DFT-r2SCAN run on CuZnInF6 [R3, No. 146] finished: net magnetization = 0.00 μB/atom
Boltzmann equation in PET-MAD, on a structure that the potential relaxed and DFT didn't run on Hg2Pt3O8 [P63/mmc], temperature: 300 finished: wave-like tunneling fraction of κ_L at 300 K from the Boltzmann transport equation with a machine learning potential = 8 %, four-phonon scattering fraction for heat-carrying phonons at 300 K (BTE, MLIP) = 7 %, phonon mean free path at 50% cumulative lattice thermal conductivity at 300 K (BTE, machine-learning potential) = 11.9 nm
DFT-r2SCAN run on CuAl3P2S2 [Pmn21], temperature: 300 finished: four-phonon contribution to the total scattering rate of heat-carrying phonons at 300 K (BTE, r2SCAN) = 11 %, phonon MFP at 50% of cumulative κ_L at 300 K from the Boltzmann transport equation with r2SCAN = 211.9 nm
DFT-HSE06 run on LiN3 [C2/m] finished: calculated direct gap E_g^dir = 5.51 eV
r²SCAN+rVV10, for the best-conducting or the mean polarisation run on MgHg [Pm-3m, No. 221] finished: first plasmon energy E_p (best-conducting or mean polarisation) = 9.14 eV
GW (G₀W₀@r²SCAN) run on K2BeGeS4 [I-42m, No. 121] finished: calculated energy band gap = 4.59 eV
DFT-PBEsol run on BaRuB [P4/nmm, No. 129] finished: cell volume per atom = 25.2 A^3/atom
DFT-r2SCAN run on Ba6PbBi2 [I4/mmm, No. 139] finished: cell volume per atom = 47.6 A^3/atom
r²SCAN+rVV10 run on YRh3B2 [P6/mmm, No. 191] finished: density = 8.94 g/cm^3, E_compound − E_competing phases = -4 meV per atom, cohesive energy = 6.51 eV atom⁻¹, electronic DOS g(E_F) = 0.36 per eV per atom
r²SCAN, of the electrons alone, at long wavelengths run on MgGeTe2 [R-3m, No. 166] finished: optical anisotropy Δn = 0.396, refractive index (RI) = 4.040
DFT-HSE06 run on W4P4Se5S6 [P3, No. 143] finished: calculated energy band gap = 2.01 eV
r²SCAN, for the best-conducting or the mean polarisation run on Mg6Ta2CdC [P-3m1, No. 164] finished: first plasmon energy E_p (best-conducting or mean polarisation) = 14.00 eV
DFT-r2SCAN run on Y3Re [Pnma] finished: maximum on-site magnetic moment = 0.02 Bohr magnetons, μ_0M_s = 0.02 T, magnitude of the spin polarisation of the Fermi-level density of states = 2 %
DFT-HSE06 run on Na2CuSbCl6 [R3, No. 146] finished: calculated direct gap E_g^dir = 3.68 eV
DFT-PBE run on CaNb2As2P [P-3m1, No. 164] finished: density = 5.71 g/cm^3, E_compound − E_competing phases = 142 meV per atom, cohesive energy = 5.02 eV atom⁻¹, electronic DOS g(E_F) = 0.50 per eV per atom
r²SCAN+rVV10 run on RbIr2Sb2 [I4/mmm, No. 139] finished: density = 9.16 g/cm^3, E_compound − E_competing phases = 24 meV per atom, cohesive energy = 4.66 eV atom⁻¹, electronic DOS g(E_F) = 0.31 per eV per atom
DFT-HSE06 run on Li4Mg2ON2 [R3m, No. 160] finished: calculated direct gap E_g^dir = 2.49 eV
DFT-HSE06 run on SrNpN3 [Ibam, No. 72] finished: calculated energy band gap = 1.30 eV
DFT-r2SCAN run on KIn(OH)4 [I-4, No. 82] finished: ΔH_f = -1.29 eV atom⁻¹
DFT-r2SCAN run on PbLaLuS4 [Pnma, No. 62] finished: density = 6.19 g/cm^3, cohesive energy = 5.19 eV atom⁻¹
DFT-HSE06 run on LiMgAlO3 [C2/m, No. 12] finished: ΔH_f = -2.81 eV atom⁻¹
DFT-r2SCAN run on Os2MnAl [Fm-3m, No. 225] finished: net magnetization = 0.00 μB/atom
DFT-r2SCAN run on CsSn2Br5 [Ima2, No. 46] finished: ion-clamped dielectric constant = 4.41
r²SCAN+rVV10 run on GeSb4Te4 [P-3m1, No. 164] finished: mean absorption cross section per unit volume of a small sphere in water at wavelengths from 400 to 700 nm = 6.9 μm² per μm³
DFT-r2SCAN run on La4Ge3 [I-43d, No. 220] finished: density = 6.20 g/cm^3, E_compound − E_competing phases = -51 meV per atom, cohesive energy = 4.88 eV atom⁻¹, electronic DOS g(E_F) = 0.03 per eV per atom
Boltzmann equation in PET-MAD (on a structure that the potential relaxed and DFT didn't) run on Li3MgCd2As3 [I-4m2, No. 119], temperature: 300, grain: 50 finished: phonon mean free path at 50% cumulative lattice thermal conductivity at 300 K (BTE, machine-learning potential) = 85.8 nm, direction-averaged κ_L for 50 nm grains at 300 K from the phonon BTE with an MLIP = 1.6 W/mK
DFT-r2SCAN run on LiMgGa [P-62m, No. 189] finished: density = 3.16 g/cm^3, E_compound − E_competing phases = 30 meV per atom, cohesive energy = 2.28 eV atom⁻¹, electronic DOS g(E_F) = 0.27 per eV per atom
DFT-r2SCAN run on CaLaSi4 [P6/mmm] finished: ΔH_f = -0.49 eV atom⁻¹
DFT-r2SCAN run on SmThN2Br [Cmcm, No. 63] finished: density = 7.29 g/cm^3, E_compound − E_competing phases = 97 meV per atom
DFT (LDA) run on NiV3S6 [P-1, No. 2] finished: 1/α at 30.4 nm (TDDFT) = 43.0 nm, 1/α at 58.4 nm (TDDFT) = 10.2 nm, reflectance at a wavelength of 30.4 nm from time-dependent density functional theory = 0.17 %, reflectance at a wavelength of 58.4 nm from time-dependent density functional theory = 23.2 %, optical penetration depth at 30.4 nm divided by that at 58.4 nm = 4.2
DFT-r2SCAN run on CaMg3SiN4 [I41/a] finished: net magnetization = 0.00 μB/atom
r²SCAN+U run on Cs2NiVI6 [Fm-3m, No. 225] finished: ΔH_f = -0.95 eV atom⁻¹